{"formula": "tetragonal InZnLa₂", "sg": "P4/mmm", "case": "(110) slab, t_film = 13.3 Å", "xc": "GGA-PBEsol", "electronic DOS in a window of about ±0.2 eV centered on the Fermi energy [states/eV per atom]": 1.041}
{"formula": "monoclinic Ag₄SiSe₄", "sg": "Cm", "xc": "GGA-PBEsol", "Voigt–Reuss–Hill shear modulus [GPa]": 13.92, "modulus of elasticity (Hill average) [GPa]": 38.40, "Voigt-Reuss-Hill Poisson ratio ν_VRH": 0.379, "longitudinal sound speed in the polycrystalline material [km/s]": 3.285, "speed of sound (shear waves, polycrystal) [km/s]": 1.450}
{"formula": "α-Sn", "sg": "Fd-3m", "xc": "LDA+SOC", "electronic DOS in a window of about ±0.4 eV centered on the Fermi energy [states/eV per atom]": 0.098}
{"formula": "Ca4Ag16BiSb3", "sg": "P-43m", "xc": "GGA-PBEsol", "bulk elastic modulus [GPa]": 81}
{"formula": "orthorhombic PtCaGe", "sg": "Imm2", "case": "(100) slab, t_film = 8.6 Å", "xc": "r²SCAN", "electronic DOS in a window of about ±0.2 eV centered on the Fermi energy [states/eV per atom]": 0.395}
{"formula": "InGa6P7", "sg": "P1", "case": "neutral P vacancy (site 3 of 4), 28-atom cell", "xc": "HSE06", "remark": "doubtful", "cell spin magnetic moment [μB]": 0.500, "largest local magnetic moment (spin contribution) [μB]": 0.066}
{"formula": "monoclinic Sc₂NO", "sg": "C2/c", "xc": "SevenNet-l3i5 (machine-learned potential)", "volume per atom [Å^3/atom]": 11.3}
{"formula": "cubic Rh₆Fe₂B", "sg": "Fm-3m", "case": "(111) slab, t_film = 17.9 Å", "xc": "GGA-PBEsol", "computed bandgap energy [eV]": 0.00}